Computed values

Positive charge carriers (holes) in Hf7Ca2O16 (R-3) was studied in HSE06 + SOC, where its thermopower at 600 K for a doping level of 1e+18 cm⁻³ equals 730 uV/K, its thermopower at 600 K for a doping level of 1e+19 cm⁻³ equals 532 uV/K, its thermopower at 600 K for a doping level of 1e+20 cm⁻³ equals 334 uV/K and its thermopower at 600 K for a doping level of 1e+21 cm⁻³ equals 139 uV/K.
Within r²SCAN+rVV10 and r²SCAN, ordered In0.5Ga0.5As0.5P0.5 (R3m) is found to have an elastic stiffness constant C11 of 124 GPa, an elastic stiffness constant C12 of 42.2 GPa, an elastic stiffness constant C13 of 38.9 GPa, an elastic stiffness constant C33 of 148 GPa, an elastic stiffness constant C44 of 34.1 GPa and an elastic stiffness constant C14 of -11.0 GPa.
CaMnF5 (C2/c) was studied in r²SCAN+U and HSE06, where its wavenumber of the highest-lying longitudinal polar phonon equals 731 cm^-1.
TaRuZnO6 (P42nm) was studied in r²SCAN and HSE06, where its band center of the strongest IR absorption equals 530 cm^-1, its band strength A of the most intense IR absorption equals 5352 km/mol, its ΣI_IR equals 16803 km/mol and its wavenumber of the highest-lying longitudinal polar phonon equals 848 cm^-1.